DFT results

[r2SCAN-D4/SMD//B3LYP-D4] H3PO4-mediated Si–N bond cleavage in the SiF3-NHSi(NH2)3 cluster model of SiN_x in water, plus 3 explicit H2O, etchant conc. 1 M, proceeding associatively (remark: this method missed its lab check): Gibbs energy of the reactant complex relative to the separated reactants (25 °C) = -13.2 kJ/mol, Gibbs energy of the first transition state relative to the separated reactants (Si-O forms, 25 °C) = 1.2 kJ/mol, Gibbs energy of the first intermediate relative to the separated reactants (adduct, 25 °C) = -43.8 kJ/mol, Gibbs energy of the second transition state relative to the separated reactants (2 H transfers, 25 °C) = -15.2 kJ/mol, Gibbs energy of the second intermediate relative to the separated reactants (adduct, 25 °C) = -40.0 kJ/mol, Gibbs energy of the third transition state relative to the separated reactants (Si-N breaks, 25 °C) = -26.8 kJ/mol
[HSE] 3R-MoS2, H in an interstitial position (H_i) (remark: a charge may not be stable; a lower state may be missing; not checked against measurements): transition level below conduction band (0/-1) = 0.18 eV